Calculated properties

According to r²SCAN, monoclinic TaIr2 (C2/m, monoclinic) has an asymmetry parameter η of the Ta EFG tensor of 0.11.

According to r²SCAN, monoclinic Ca3La4Co2 (C2/m, monoclinic) has a ρλ along the worst axis of 61.1 ×10⁻¹⁶ Ω m².

According to DD-RSH-CAM, a substitutional vanadium impurity at the Sb site in monoclinic Na2Sb4O7 (C2/c, monoclinic) (Wyckoff site 8f, x = 0.21, y = 0.43, z = 0.28) has an E(2+/+) - E_VBM of 1.65 eV.

According to r²SCAN, U2N2Te (I4/mmm) has an orbital-resolved DOS at E_F for U 6d (eV⁻¹ per U atom) of 0.054, an orbital-resolved DOS at E_F for U 5f (eV⁻¹ per U atom) of 0.93, an orbital-resolved DOS at E_F for N 2p (eV⁻¹ per N atom) of 0.013, an orbital-resolved DOS at E_F for Te 5s (eV⁻¹ per Te atom) of 0.002 and an orbital-resolved DOS at E_F for Te 5p (eV⁻¹ per Te atom) of 0.065.

According to r²SCAN, Y8PtIn3 (P63mc) has a V_zz at the Pt nucleus of 13.4 ×10²¹ V/m² and an asymmetry parameter η of the Pt EFG tensor of 0.00.

According to r²SCAN, tetragonal Co2NiAl (I-4m2, tetragonal) has a Bader volume averaged over Co sites of 12.8 Å^3, a Bader volume averaged over Ni sites of 14.4 Å^3 and a Bader volume averaged over Al sites of 5.6 Å^3.

According to r²SCAN, In4GaSn (P4/mmm) has a convex hull distance ΔE_hull of 105 meV per atom.

According to r²SCAN + spin-orbit coupling, orthorhombic CrVO4 (Imma, orthorhombic) has a MCA constant of 0.054 MJ/m³ and a magnetocrystalline anisotropy energy of 0.021 meV per magnetic atom.

According to r²SCAN with HSE06 band edges, Fe on Mg's site in Mg2InSbN4 (Pmn21) (remark: further charges may be stable) has an E(2+/+) - E_VBM of 0.13 eV.

According to r²SCAN, GaN covered by amorphous TiO1.71N0.19 (remark: a learned potential made the glass) has a dielectric film density of 3.338 g/cm3 and a high-frequency dielectric constant of the insulator of 4.990.

According to r²SCAN with HSE06 band edges, a substitutional Al impurity at the Ge site in monoclinic Ge2SiO6 (C2/c, monoclinic) (at the allowed chemical potentials that minimize its formation energy) (remark: further charges may be stable) has a formation energy ΔE_f with the Fermi level at the center of the bandgap of 1.00 eV.

At the r²SCAN + spin-orbit coupling level, tetragonal ScZr2Co (P4mm, tetragonal) shows a MCA constant of -0.093 MJ/m³ and a magnetocrystalline anisotropy energy of -0.047 meV per magnetic atom.

According to r²SCAN, trigonal Ba6PtZn (P-31c, trigonal) has an asymmetry parameter η of the Ba EFG tensor of 0.35, a V_zz at the Pt nucleus of 0.71 ×10²¹ V/m² and an asymmetry parameter η of the Pt EFG tensor of 0.00.

According to r²SCAN, the 197Au Mössbauer parameters of rhombohedral Ba12RhAu6 (R-3, rhombohedral) has an Au quadrupole splitting of 1.63 mm/s, a V_zz at the Au nucleus of 13.7 ×10²¹ V/m² and an asymmetry parameter η of the Au EFG tensor of 0.89.

At the r²SCAN + spin-orbit coupling level, YZrFe4Si4 (P4/mmm) shows a MCA constant of -0.87 MJ/m³ and a magnetocrystalline anisotropy energy of -0.20 meV per magnetic atom.

According to r²SCAN, hexagonal Sr5(PO4)3Cl (P6_3/m, hexagonal) (300 K) has a four-phonon scattering as a percentage of all scattering of heat-carrying phonons of 7 and a Wigner coherence term as a percentage of total κ_L of 35.

At the r²SCAN level, GaN covered by amorphous Sc0.7Er0.3O1.5 (remark: a learned potential made the glass) shows a dielectric film density of 5.407 g/cm3 and a high-frequency dielectric constant of the insulator of 4.050.

According to r²SCAN, orthorhombic Zr2PtCu (Amm2, orthorhombic) has a D(E_F) with spin-orbit interaction of 0.68 per eV per atom and a spin-orbit-corrected cohesive energy E_coh of 5.72 eV per atom.

According to r²SCAN+rVV10, a rhombohedral BiFeO3(11-20)/cubic Ge(110) stack has a work of separation per unit area of 1.51 J/m^2 and an interface dipole potential step ΔV of -1.01 eV.

At the GW (G₀W₀@r²SCAN) level, tetragonal AgCuInGaSe4 (I-4, tetragonal) shows a computed electronic band gap of 0.99 eV.

According to HSE06 + spin-orbit coupling, holes in trigonal TlScMo2O8 (P-3m1, trigonal) has a thermopower at 900 K for a doping level of 1e+18 cm⁻³ of 776 μV K⁻¹, a thermopower at 900 K for a doping level of 1e+19 cm⁻³ of 578 μV K⁻¹, a thermopower at 900 K for a doping level of 1e+20 cm⁻³ of 380 μV K⁻¹ and a thermopower at 900 K for a doping level of 1e+21 cm⁻³ of 182 μV K⁻¹.

According to r²SCAN, monoclinic Ca2PtZn (P2_1/m, monoclinic) has a V_zz at the Pt nucleus of 12.5 ×10²¹ V/m² and an asymmetry parameter η of the Pt EFG tensor of 0.70.

According to r²SCAN, SrPt2Ga (R-3m) has a V_zz at the Pt nucleus of -17.6 ×10²¹ V/m² and an asymmetry parameter η of the Pt EFG tensor of 0.25.

At the r²SCAN level, tetragonal Sr2Ag3AuAl4 (P-4m2, tetragonal) shows a V_zz at the Au nucleus of 2.89 ×10²¹ V/m² and an asymmetry parameter η of the Au EFG tensor of 0.00.

According to r²SCAN, tetragonal Ca2Pd3AuSb4 (P-4m2, tetragonal) has a V_zz at the Au nucleus of -3.73 ×10²¹ V/m² and an asymmetry parameter η of the Au EFG tensor of 0.00.

At the r²SCAN with HSE06 band edges level, a substitutional W impurity at the Nb site in triclinic Sc11Nb3O24 (P1, triclinic) (Wyck. 1a, frac. coords. 0.61 0.08 0.78, most defect-favoring growth limit) (remark: further charges may be stable) shows a formation energy ΔE_f with the Fermi level at the center of the bandgap of -1.05 eV.

At the r²SCAN+rVV10 level, an orthorhombic CoGe2(110)/tetragonal InGaP2(100) [zincblende (110)] stack shows an interface dipole potential step ΔV of -0.20 eV.

According to r²SCAN, orthorhombic LaAuAl4 (Cmcm, orthorhombic) has an Au quadrupolar coupling constant C_Q (absolute value) of 38.4 MHz and an Au NQR frequency ν_NQR (highest line) of 19.4 MHz.

According to r²SCAN with HSE06 band edges, a substitutional La impurity at the Ba site in rhombohedral BaSnF6 (R-3, rhombohedral) (at the allowed chemical potentials that minimize its formation energy) has a formation energy E_f of the defect with charge +1 for a Fermi level at the top of the valence band of -4.53 eV and a formation energy E_f of the defect with charge -1 for a Fermi level at the top of the valence band of 8.31 eV.

According to r²SCAN+rVV10, monoclinic PdSO3 (P2_1/m, monoclinic) (600 K) has a median heat-carrier speed in the most thermally conductive direction of 3.0 km s⁻¹ and a median lifetime of heat-carrying phonons along the direction of highest thermal conductivity of 2.5 ps.

According to r²SCAN with HSE06 band edges, a substitutional Co impurity at the Mg site in tetragonal SrMgSbF (P4/nmm, tetragonal) (remark: further charges may be stable) has a crossing-point barrier for nonradiative multiphonon hole capture by the center in charge state -1 of 0.27 eV.

At the r²SCAN + spin-orbit coupling level, trigonal CrTiTaO6 (P-31c, trigonal) shows an orbital magnetic moment of chromium with spins along c of -0.033 Bohr magnetons and a μ_orb of Cr (spins ∥ [1 −1 0]) of -0.030 Bohr magnetons.